Computed values

Task: estimate the r²SCAN result for FeCo<sub>2</sub>Pt<sub>4</sub>Ni (P2/m) (+1% (100) biaxial strain).
Answer: N(E) within ~0.2 eV of E<sub>F</sub> 0.757 states/eV per atom, spin polarisation of the electronic states near the Fermi level -62.63 % and maximum atom-resolved spin moment 3.274 Bohr magnetons

Task: estimate the SOGGA result for LaLu<sub>2</sub>Co<sub>2</sub>B<sub>2</sub>O<sub>3</sub> (I4/mmm) (fixed LaY<sub>2</sub>Co<sub>2</sub>B<sub>2</sub>O<sub>3</sub> cell).
Answer: N(E) within ~0.2 eV of E<sub>F</sub> 0.289 states/eV per atom

Q: What does r2SCAN+rVV10 give for SrPtSn<sub>2</sub>Ge (I4mm)?
A: The N(E) within ~0.2 eV of E<sub>F</sub> is 0.251 states/eV per atom.

Q: What does r2SCAN+SOC give for Sr<sub>4</sub>CaZn (P4/mmm)?
A: The N(E) within ~0.2 eV of E<sub>F</sub> is 1.157 states/eV per atom.

Q: What does PBEsol+SOC give for CrPd2Ag (P4/mmm) (at 4 GPa)?
A: The N(E) within ~0.2 eV of E<sub>F</sub> is 0.780 states/eV per atom, the maximum atom-resolved spin moment is 3.212 Bohr magnetons and the highest atom-resolved orbital moment m<sub>L</sub> in absolute value is 0.018 Bohr magnetons.

Task: estimate the PBEsol result for NiAlPb (F-43m).
Answer: N(E) within ~0.2 eV of E<sub>F</sub> 0.360 states/eV per atom, Fermi velocity averaged over the Fermi surface 9.059 10⁵ m/s, Hill-averaged shear modulus G<sub>H</sub> 37.08 GPa, VRH Young's modulus 97.99 GPa, second-order elastic constant C<sub>11</sub> 149.6 GPa and second-order elastic constant C<sub>12</sub> 62.20 GPa

Q: What does HSE06 give for tetragonal dichromium boride (pressure: 1.5 GPa)?
A: The N(E) within ~0.2 eV of E<sub>F</sub> is 0.373 states/eV per atom.

Q: What does OFR2 give for Ni<sub>5</sub>Si (Cmmm)?
A: The N(E) within ~0.2 eV of E<sub>F</sub> is 1.006 states/eV per atom, the spin polarisation of the electronic states near the Fermi level is -40.06 % and the maximum atom-resolved spin moment is 0.268 Bohr magnetons.